CaB2C6 in Fmm2, orthorhombic; HSE06; magnetic moment: 0.00 μB per atom
CaHoNi2As2 in P63/mmc; r2SCAN+DMFT at 600 K with a fixed double counting, paramagnetic (remark: 4f levels left out; 4f moments left out); paramagnet's gap by DMFT: 0.0 eV; mass enhancement by DMFT: 1.20; electronic heat capacity coefficient γ by DMFT, per formula unit: 4.5 mJ/(mol K²); largest instantaneous local moment along one axis by DMFT: 0.92 μB; paramagnet's largest lasting local moment along one axis by DMFT: 0.00 μB
SrBi2O6 in P-31m, (10-12) surface; r2SCAN; surface energy: 1.03 J/m²
Hg3Gd in P6_3/mmc, hexagonal; PBEsol; volume: 23.0 Å³ per atom
AgZn2AlTe4 in I-42m; an optimally tuned hybrid with spin-orbit coupling; computed band gap: 2.17 eV
cubic K2SiH6 in Fm-3m, (551) surface; r2SCAN; surface energy: 0.24 J/m²
Mg5TeSe4 in I-4m2, tetragonal; HSE06; computed least direct gap: 2.98 eV
BaAl2Ge2 in P-3m1; r2SCAN; density: 4.50 g/cm³; energy above competing phases: 17 meV/atom; cohesive energy: 3.87 eV/atom; states at Fermi level: 0.07 per eV per atom
Fe13Ge2 (11-2) surface in C2/m, monoclinic; r2SCAN; surface energy: 2.40 J/m²
V2RuB2 in Cmmm; r2SCAN; volume: 9.9 Å³ per atom
CdNi in Fd-3m, cubic; r2SCAN; formation energy: -0.01 eV per atom
PtBaH6 in R-3m, rhombohedral; r2SCAN; volume: 11.9 Å³ per atom